Within r2SCAN, MnFe4 [I4/m] is found to have a volume-normalized absorption cross section of a small nanosphere in water (400–700 nm) of 16 μm²/μm³ and a volume-normalized absorption cross section of a small nanosphere in water (700–1350 nm) of 6.6 μm²/μm³.
Hf₃N₄Sc [Pm3̄m] was studied in r2SCAN, where its volume-normalized absorption cross section of a small nanosphere in water (400–700 nm) equals 66 μm²/μm³ and its volume-normalized absorption cross section of a small nanosphere in water (700–1350 nm) equals 0.72 μm²/μm³.
Mg₂Pt₃Sb [R3̄m] was studied in r2SCAN, where its volume-normalized absorption cross section of a small nanosphere in water (400–700 nm) equals 19 μm²/μm³ and its volume-normalized absorption cross section of a small nanosphere in water (700–1350 nm) equals 4.0 μm²/μm³.
Within r2SCAN, CoFe₄Nb [F4̄3m] is found to have a volume-normalized absorption cross section of a small nanosphere in water (400–700 nm) of 12 μm²/μm³ and a volume-normalized absorption cross section of a small nanosphere in water (700–1350 nm) of 3.4 μm²/μm³.
Within r2SCAN, Co₅Sc [F4̄3m] is found to have a volume-normalized absorption cross section of a small nanosphere in water (400–700 nm) of 13 μm²/μm³ and a volume-normalized absorption cross section of a small nanosphere in water (700–1350 nm) of 3.5 μm²/μm³.
Within r2SCAN, AlGa₈Mg₆ [R3̄] is found to have a volume-normalized absorption cross section of a small nanosphere in water (400–700 nm) of 9.5 μm²/μm³ and a volume-normalized absorption cross section of a small nanosphere in water (700–1350 nm) of 1.4 μm²/μm³.
Mg₂PtZn₆ [P3̄m1] was studied in r2SCAN, where its volume-normalized absorption cross section of a small nanosphere in water (400–700 nm) equals 14 μm²/μm³ and its volume-normalized absorption cross section of a small nanosphere in water (700–1350 nm) equals 2.4 μm²/μm³.
Within r2SCAN, Au₂InTi [Fm3̄m] is found to have a volume-normalized absorption cross section of a small nanosphere in water (400–700 nm) of 12 μm²/μm³ and a volume-normalized absorption cross section of a small nanosphere in water (700–1350 nm) of 5.5 μm²/μm³.
Within r2SCAN, Ti4InC2As [P-6m2] is found to have a volume-normalized absorption cross section of a small nanosphere in water (400–700 nm) of 14 μm²/μm³ and a volume-normalized absorption cross section of a small nanosphere in water (700–1350 nm) of 5.9 μm²/μm³.
MgHf4N5 [I4/m] was studied in r2SCAN, where its volume-normalized absorption cross section of a small nanosphere in water (400–700 nm) equals 53 μm²/μm³ and its volume-normalized absorption cross section of a small nanosphere in water (700–1350 nm) equals 3.8 μm²/μm³.
AuSiTi [Pnma] was studied in r2SCAN, where its volume-normalized absorption cross section of a small nanosphere in water (400–700 nm) equals 13 μm²/μm³ and its volume-normalized absorption cross section of a small nanosphere in water (700–1350 nm) equals 4.5 μm²/μm³.
Within r2SCAN, C15b LaMgNi₄ is found to have a volume-normalized absorption cross section of a small nanosphere in water (400–700 nm) of 19 μm²/μm³ and a volume-normalized absorption cross section of a small nanosphere in water (700–1350 nm) of 4.6 μm²/μm³.